Calculations on tetragonal Al1 Ni9 Ti2 (space group P4/mmm) with r²SCAN yield a mean Bader charge (Ti) of 1.45 e, a mean Bader charge (Ni) of -0.55 e and a mean Bader charge (Al) of 2.02 e.
Calculations on orthorhombic Al6 Cu5 Rh1 (space group Cmmm) with r²SCAN yield a mean Bader charge (Rh) of -2.96 e, a mean Bader charge (Cu) of -1.38 e and a mean Bader charge (Al) of 1.64 e.
With r²SCAN, we obtain for cubic O6 Rh1 Sr2 Ti1 (space group Fm-3m) a mean Bader charge (Sr) of 1.64 e, a mean Bader charge (Rh) of 1.66 e, a mean Bader charge (Ti) of 2.30 e and a mean Bader charge (O) of -1.21 e.
Calculations on monoclinic Ba1 Er4 O17 Si5 (space group P2_1/m) with r²SCAN yield a mean Bader charge (Ba) of 1.67 e, a mean Bader charge (Er) of 2.27 e, a mean Bader charge (Si) of 3.32 e and a mean Bader charge (O) of -1.61 e.
With r2SCAN+U+rVV10, we obtain for NaLiCo2Cl6 (space group C2/c) a mean Bader charge (Na) of 0.88 e, a mean Bader charge (Li) of 0.92 e, a mean Bader charge (Co) of 1.24 e and a mean Bader charge (Cl) of -0.71 e.
Calculations on rhombohedral H2Si2O3 (hydrogen silsesquioxane) (space group R-3) with r2SCAN+rVV10 yield a mean Bader charge (H) of -0.69 e, a mean Bader charge (Si) of 3.23 e and a mean Bader charge (O) of -1.69 e.
Calculations on triclinic Ba2 N3 P1 (space group P-1) with r²SCAN yield a mean Bader charge (Ba) of 1.45 e, a mean Bader charge (P) of 3.37 e and a mean Bader charge (N) of -2.09 e.
Calculations on triclinic Cd1 F6 Sn2 (space group P-1) with r2SCAN+rVV10 yield a mean Bader charge (Cd) of 1.55 e, a mean Bader charge (Sn) of 1.57 e and a mean Bader charge (F) of -0.78 e.